With DFT-r2SCAN, we obtain for HfZr$_2$Cu in #123 ((001) plane strained biaxially by -0.8%) a density of states within about 0.2 eV of the Fermi level of 0.712 states/eV per atom, a mean Fermi velocity of 2.863 10⁵ m/s, an energy relative to the unstrained cell of 1.209 meV/atom and a mean in-plane stress, positive in tension of -1.179 GPa. With DFT-HSE06, we obtain for Ti2SSe2Te in P3m1 a density of states within about 0.2 eV of the Fermi level of 0.180 states/eV per atom. Calculations on Hf3TiCN3 in Pmm2 with r2SCAN-L (remark: doubtful: the k-mesh, or the interpolation on it, may be too coarse) yield a density of states within about 0.2 eV of the Fermi level of 0.333 states/eV per atom. Calculations on NiCu$_4$ in #87 ((001) plane strained biaxially by -1.2%) with DFT-r2SCAN yield a density of states within about 0.2 eV of the Fermi level of 0.405 states/eV per atom, an energy relative to the unstrained cell of 1.596 meV/atom and a mean in-plane stress, positive in tension of -2.075 GPa. With DFT (LDA), we obtain for Ga2Mn2YC in P4/mmm (-3% [100] uniaxial strain) a density of states within about 0.2 eV of the Fermi level of 0.653 states/eV per atom, a spin polarisation near the Fermi level of -19.15 % and a largest spin moment on one atom of 1.185 μB. With DFT-HSE06, we obtain for MgZrCu4 in F-43m a density of states within about 0.2 eV of the Fermi level of 0.336 states/eV per atom, a shear modulus (Hill average) of 52.87 GPa, a Young's modulus (Hill average) of 137.1 GPa, an elastic constant C11 of 167.6 GPa, an elastic constant C12 of 84.24 GPa and an elastic constant C44 of 62.00 GPa. Calculations on HfCuPtPd in #47 with DFT (LDA) yield a density of states within about 0.2 eV of the Fermi level of 0.828 states/eV per atom and a mean Fermi velocity of 2.954 10⁵ m/s. With HSE12s, we obtain for ZrCuIn in #186 (in the unit cell of ZrAuIn) a density of states within about 0.2 eV of the Fermi level of 0.266 states/eV per atom. With DFT-r2SCAN, we obtain for Ti$_4$CdAg in #123 a density of states within about 0.2 eV of the Fermi level of 0.665 states/eV per atom, a Drude plasma energy (mean over directions) of 3.074 eV, a Drude plasma energy (in the basal plane) of 2.796 eV, a Drude plasma energy (along c) of 3.565 eV, a resistivity times mean free path, ρλ (mean over directions) of 20.23 10⁻¹⁶ Ω m² and a resistivity times mean free path, ρλ (in the basal plane) of 22.47 10⁻¹⁶ Ω m². With DFT-HSE06, we obtain for Ti$_2$Hf$_3$CN$_4$ in #187 a density of states within about 0.2 eV of the Fermi level of 0.501 states/eV per atom. With SCAN, we obtain for Sn2GeSi5 in P3m1 a density of states within about 0.2 eV of the Fermi level of 0.064 states/eV per atom. Calculations on dicalcium cuprate in #71 (-3% uniaxial strain parallel to [100]) with HSEsol yield a density of states within about 0.2 eV of the Fermi level of 0.084 states/eV per atom, an energy relative to the unstrained cell of 6.750 meV/atom and a uniaxial stress, positive in tension of -6.101 GPa. With DFT-HSE06, we obtain for AgYAl in #194 (in the unit cell of MgYAl) a density of states within about 0.2 eV of the Fermi level of 0.585 states/eV per atom. With DFT-PBEsol, we obtain for Au$_5$Ag in #189 a density of states within about 0.2 eV of the Fermi level of 0.292 states/eV per atom. With SCAN+rVV10, we obtain for AgSbSn in Amm2 a density of states within about 0.2 eV of the Fermi level of 0.380 states/eV per atom and a mean Fermi velocity of 9.842 10⁵ m/s. With vdW-DF3-opt1, we obtain for Nb$_3$Mo$_3$RuRh in #25 a density of states within about 0.2 eV of the Fermi level of 1.050 states/eV per atom.